Computed values

Q: What does HSE06 with spin–orbit coupling give for MgSrSi in Pnma, #62?
A: The undoped Seebeck coefficient at 300 K in the density-of-states scattering model is -246 uV/K, the undoped Seebeck coefficient at 600 K in the density-of-states scattering model is -217 uV/K and the undoped Seebeck coefficient at 900 K in the density-of-states scattering model is -139 uV/K.

Q: What does HSE06 with spin–orbit coupling give for p-type carriers in PtCuPS₂ in Cmc2₁, #36?
A: The Seebeck coefficient S at T = 600 K and doping concentration 1e+18 cm⁻³ is 494 uV/K, the Seebeck coefficient S at T = 600 K and doping concentration 1e+19 cm⁻³ is 302 uV/K, the Seebeck coefficient S at T = 600 K and doping concentration 1e+20 cm⁻³ is 127 uV/K and the Seebeck coefficient S at T = 600 K and doping concentration 1e+21 cm⁻³ is 44 uV/K.

Task: estimate the r2SCAN result for Mn₅SiB₂ in I4/mcm, #140.
Answer: Mn root mean square displacement (1D RMSD) at 0 K 0.037 Å, Si root mean square displacement (1D RMSD) at 0 K 0.043 Å and B root mean square displacement (1D RMSD) at 0 K 0.056 Å

Task: estimate the r²SCAN+U result for MoNaRb₂F₆ in Fm3̄m, #225.
Answer: vibrational Helmholtz free energy at 50 K 39 meV/atom, vibrational Helmholtz free energy at 100 K 35 meV/atom, vibrational Helmholtz free energy at 200 K 16 meV/atom, vibrational Helmholtz free energy at 298 K -12 meV/atom, vibrational Helmholtz free energy at 600 K -140 meV/atom and vibrational Helmholtz free energy at 1000 K -368 meV/atom

Task: estimate the r2SCAN result for Pr₂O₂S in P3̄m1, #164 (at 600 K).
Answer: κL along a 7.2 W/m-K, phonon thermal conductivity along b 7.2 W/m-K and κL,c 4.9 W/m-K

Q: What does r²SCAN with spin–orbit coupling give for p-type carriers in ZnCa₃O₄ in Cmmm, #65?
A: The Seebeck coefficient S at T = 900 K and doping concentration 1e+18 cm⁻³ is 886 uV/K, the Seebeck coefficient S at T = 900 K and doping concentration 1e+19 cm⁻³ is 688 uV/K, the Seebeck coefficient S at T = 900 K and doping concentration 1e+20 cm⁻³ is 490 uV/K and the Seebeck coefficient S at T = 900 K and doping concentration 1e+21 cm⁻³ is 295 uV/K.

Task: estimate the r²SCAN with spin–orbit coupling result for electron transport in SnCs₂Se₃ in C2/m, #12.
Answer: Seebeck coefficient S at T = 900 K and doping concentration 1e+18 cm⁻³ -724 uV/K, Seebeck coefficient S at T = 900 K and doping concentration 1e+19 cm⁻³ -526 uV/K, Seebeck coefficient S at T = 900 K and doping concentration 1e+20 cm⁻³ -328 uV/K and Seebeck coefficient S at T = 900 K and doping concentration 1e+21 cm⁻³ -134 uV/K

Q: What does r²SCAN with spin–orbit coupling give for p-type carriers in Pt₂RbS₃ in R3̄m, #166 (remark: The undoped crystal's own electrons and holes change the coefficient by 10 μV/K or more up to 10¹⁸ per cm³ at 900 K, and the second set's often at heavier doping and lower temperature too. Those values hang on the gap, and on giving electrons and holes the same relaxation time. r2SCAN usually makes a gap too narrow. HSE06 gives these bands a gap of 2.07 eV)?
A: The Seebeck coefficient S at T = 600 K and doping concentration 1e+18 cm⁻³ is 760 uV/K, the Seebeck coefficient S at T = 600 K and doping concentration 1e+19 cm⁻³ is 562 uV/K, the Seebeck coefficient S at T = 600 K and doping concentration 1e+20 cm⁻³ is 364 uV/K and the Seebeck coefficient S at T = 600 K and doping concentration 1e+21 cm⁻³ is 168 uV/K.

Q: What does r²SCAN with spin–orbit coupling give for electron transport in CrBa₃N₃ in P6₃/m, #176 (remark: The undoped crystal's own electrons and holes change the coefficient by 10 μV/K or more up to 10²⁰ per cm³ at 300 K, up to 10²¹ at 600 K and up to 10²¹ at 900 K, and the second set's often at heavier doping and lower temperature too. Those values hang on the overlap, and on giving electrons and holes the same relaxation time. r2SCAN can close a real gap. HSE06 gives these bands no gap)?
A: The Seebeck coefficient S at T = 900 K and doping concentration 1e+18 cm⁻³ is -29 uV/K, the Seebeck coefficient S at T = 900 K and doping concentration 1e+19 cm⁻³ is -29 uV/K, the Seebeck coefficient S at T = 900 K and doping concentration 1e+20 cm⁻³ is -28 uV/K and the Seebeck coefficient S at T = 900 K and doping concentration 1e+21 cm⁻³ is -13 uV/K.

Q: What does r²SCAN+U give for Cr₈Fe₃MgO₁₆ in P4̄m2, #115 (at 300 K)?
A: The third-order force as a percentage of the second-order force for classical thermal displacements is 15, the 4ph percentage of the scattering rate of heat-carrying modes is 7 and the Wigner coherence term as a percentage of total κL is 3.

Task: estimate the r²SCAN+rVV10 result for Nb₂Cs₅S₄Cl₉ in Immm, #71.
Answer: rms vibrational amplitude of Cs in the a direction at 298 K 0.173 Å, root mean square displacement (RMSD) of Cs along the crystallographic b axis at 298 K 0.149 Å, rms thermal displacement of Cs atoms parallel to c at 298 K 0.152 Å, rms vibrational amplitude of Nb in the a direction at 298 K 0.112 Å, root mean square displacement (RMSD) of Nb along the crystallographic b axis at 298 K 0.132 Å and rms thermal displacement of Nb atoms parallel to c at 298 K 0.108 Å

Q: What does r2SCAN give for InLa₃O₆ in Cmc2₁, #36?
A: The La root mean square displacement (1D RMSD) at 298 K is 0.073 Å, the In root mean square displacement (1D RMSD) at 298 K is 0.081 Å and the O root mean square displacement (1D RMSD) at 298 K is 0.091 Å.